Simulation summary

EtCpH adsorbed on Ru/Si-terminated CsCl-type RuSi(110), EtCpH: 1-ethylcyclopentadiene by rev-vdW-DF2 => shortest C–Ru bond length between adsorbate and surface 2.29 Å, longest C-C bond length in the adsorbate 1.53 Å
diamond (C), V_C center, total spin moment of 0 μB in the +2 charge state and 1 μB in the +1 charge state by DD-r²SCAN (remark: such values missed their lab check) => relaxation energy in charge state +2, from the equilibrium geometry of charge state +1 0.13 eV, Huang–Rhys factor S for relaxation in charge state +2 from the geometry of charge state +1 1.2, effective vibrational quantum ħΩ at charge +2 along the generalized coordinate Q between charge states +2 and +1 101 meV, relaxation energy in charge state +1, from the equilibrium geometry of charge state +2 0.12 eV, Huang–Rhys factor S for relaxation in charge state +1 from the geometry of charge state +2 1.2, effective vibrational quantum ħΩ at charge +1 along the generalized coordinate Q between charge states +2 and +1 102 meV
a-In-Ga-O (cation ratio In:Ga = 1:2), O atom (of a hydroxyl; neighbours In at 2.14 Å (which has 6 O), In at 2.24 Å (6 O), In at 2.31 Å (5 O); H at 0.971 Å; 0.97 Å from the defect) at interstitial H (charge -1; as a hydroxyl; nearest metals In at 2.4 Å, In at 2.7 Å, In at 2.7 Å, In at 2.8 Å and In at 3.0 Å) by HSE06 ΔSCF on r²SCAN geometries (remark: a learned potential made the glass; it may ionize in a larger cell; metals trap two of the electrons, and in HSE06 such forms are almost never as stable as charge +1; includes a lasting rearrangement of the glass; without the cell's charged background, about 0.2 eV higher per unit of positive charge) => XPS chemical shift ΔEb of the O 1s level relative to its mean in the defect-free film 0.89 eV
Sn_Ta in a-Ta₅₀C₂₅N₂₅, averaged over the different sites by PBEsol on r²SCAN geometries (remark: not checked against measurements; a learned potential made the glass) => substitutional formation energy referenced to bulk Sn and bulk Ta 3.63 eV